Computed values

Crystal & Symmetry & Functional & Result \\
\hline
RbCaZnCl$_5$ & C2/c & r2SCAN+rVV10 & effective mass of electrons along the crystallographic b axis 0.46 m_0; electron effective mass at 13° from [101] 0.48 m_0; electron effective mass at 8° from [10$\bar{1}$] 0.57 m_0 \\
Ti$_3$IrO & Cmcm & r2SCAN meta-GGA & C11 352 GPa; C12 152 GPa; C13 107 GPa; C22 308 GPa; C23 165 GPa; C33 358 GPa \\
PbBi$_6$S$_{10}$ & R$\bar{3}$m & HSE06 hybrid DFT & theoretical bandgap energy 1.22 eV \\
Sc$_2$OCl$_2$ & C2/m & r2SCAN+rVV10 & shear modulus G 20.7 GPa; Young's modulus 52.3 GPa; Poisson's ratio σ 0.27; density ρ 3.00 g cm⁻³; B 32.2 GPa; universal anisotropy factor A$_U$ 3.7 \\
BaCd$_2$(AsO$_4$)$_2$ & R$\bar{3}$ & r2SCAN meta-GGA & theoretical smallest direct gap 2.68 eV \\
NaErSe$_2$ & R$\bar{3}$m & r2SCAN meta-GGA & electron effective mass m* 0.51 m_0 \\
Ca3VI8 & R-3m & r2SCAN+U+rVV10 & net spin moment 0.00 μB/atom \\
MoSiP$_3$O$_{11}$ & R$\bar{3}$c & r2SCAN+U & C11 79.9 GPa; C12 13.3 GPa; C13 26.7 GPa; C33 143 GPa; C44 25.2 GPa; C14 -4.6 GPa \\
BiTiS$_2$ & P2/c & r2SCAN meta-GGA & electronic density of states at the Fermi level N(E$_F$) 0.56 per eV per atom \\
Rb3LaBi2S6 & C2/m & r2SCAN+rVV10 & C11 80.7 GPa; C12 24.9 GPa; C13 28.3 GPa; C22 80.9 GPa; C23 28.5 GPa; C33 68.2 GPa \\
LiBrF$_6$ & C2/m & r2SCAN+rVV10 & mean atoms-in-molecules (AIM) basin volume for Li 3.1 Å3; mean atoms-in-molecules (AIM) basin volume for Br 9.0 Å3; mean atoms-in-molecules (AIM) basin volume for F 14.3 Å3 \\
Sr2MgHfS5 & Cmc21 & r2SCAN meta-GGA & energy above hull (E$_{hull}$) 41 meV/atom; cohesive energy 4.98 eV/atom; density ρ 4.20 g cm⁻³; ΔH$_f$ (incl. SOC) -2.044 eV/atom \\